Computed values

1. the reaction SiH3CH3* → CH3* + SiH3* on Si-terminated NbSi2(10-12) precovered with 3.9 N(CH3)2 per nm², 1.53 nm² cell: RPBE//rev-vdW-DF2 (remark: the surface itself rearranges; the layer rearranges into a higher form than its reference, and a lower one may exist; the clean surface was searched harder than the layer; it binds differently on the clean surface) energy of the transition state less that on the clean surface, both relative to the gas 1.95 eV
2. H/Ge(110) at a coverage of one H on every top-layer Ge atom, etch step (*Ge)(*GeH)GeF2 + HF(g) + HF(g) → (*GeH)GeF3 + *GeH + HF(g) (HF breaking the Ge-Ge back bond, with a second HF as the proton's relay; once the site has reacted with 1 HF), computational cell spanning 1.36 nm² in the surface plane: rev-vdW-DF2//r2SCAN+rVV10 (remark: not checked against measurements) co-adsorption energy of both molecules before reaction (negative if bound) -0.87 eV, reaction energy (from the separated reactants to the separated products) -0.48 eV, reaction energy (from the separated reactants to the adsorbed products, before desorption) -0.83 eV, desorption energy of the gaseous product 0.35 eV
3. the first intermediate in the aqueous cleavage of the Si-Si bond of Si(SiH3)(OH)2-SiH3 (a cluster model of silicon) by HF2⁻, 4 further explicit waters, etchant at 1 mol/L, associative path; at this point: adduct: ωB97M-V/SMD//B3LYP-D4 Si-Si Wiberg bond order (bond to the leaving group) 0.92, intrinsic atomic orbital charge on the central Si 1.12 e, intrinsic atomic orbital charge on the leaving Si 0.31 e, Si-F Wiberg bond order (new bond) 0.45
4. amorphous In-Zn-O with In:Zn = 1:2, O atom (bonded to 4 In; 2.63 Å from the defect) at an O vacancy holding one H (charge -1; as H on metal; the missing O was bonded to 2 In and 2 Zn; nearest metals Zn at 1.9 Å, In at 2.1 Å, In at 2.3 Å, Zn at 2.7 Å and Zn at 3.2 Å): DFT-r2SCAN (remark: such values missed their lab check; a learned potential made the glass; it may ionize in a larger cell; metals trap two of the electrons, and in HSE06 such forms are almost never as stable as charge +1) quadrupole coupling C_Q of ¹⁷O 2.45 MHz, field-gradient asymmetry η 0.64
5. hexagonal Co in P63/mmc, step running along [-12-10] that results from misorientation towards (0001) on the (10-11) surface, monolayer-high step on the unreconstructed (10-12) vicinal surface, 5.5 Å wide terraces with closely spaced top two planes, PBEsol minimum-energy edge termination with 7-fold coordinated Co as its least coordinated atom: DFT-PBEsol lowering of the step energy by relaxation (per period) 43 meV, number of missing neighbours per period (within 2.92 Å, beyond the terraces') 1.44, step period 2.45 Å, step height 1.87 Å
6. gaseous HfCl(NMe2), name: chloro(dimethylamido)hafnium: binary-encounter-Bethe (BEB) theory on G0W0 levels//ωB97X-D3(BJ) (remark: not checked against measurements; the spin-orbit correction may lower a closed shell slightly too much) total electron-impact ionization cross section at 8 eV 0.635 Å², total electron-impact ionization cross section at 10 eV 1.66 Å², total electron-impact ionization cross section at 12 eV 2.76 Å², total electron-impact ionization cross section at 15 eV 5.08 Å², total electron-impact ionization cross section at 20 eV 8.94 Å², total electron-impact ionization cross section at 30 eV 13.9 Å²
7. CHN(CH)CHCHN* → CHN(C)CHCHN* + H* on Co/Si-terminated CoSi2(110): harmonic transition-state theory on optB88-vdW//rev-vdW-DF2 (remark: the same calculation in rev-vdW-DF2 missed its lab check on barriers; the surface itself rearranges) log10 of the backward rate constant in s⁻¹ (300 °C, per site at unit coverages) 7.0
8. a-Si3N4 with NH2 and NH surface densities of 4.3 and 4.3 nm⁻², band of the scissor of NH2 bonded to Si (mixed with the scissor of NH2 bonded to Hf and Si; 3 modes per cell) at the reacting site after the step N-H* + HfCl4 → N-HfCl3* + HCl, cell covering 1.2 square nanometres: DFT-PBEsol (remark: not checked against measurements; one small patch, and a learned potential made the glass; the product may have lower forms; rough, from few k-points) infrared intensity (per cell, summed over both in-plane directions) 51 km/mol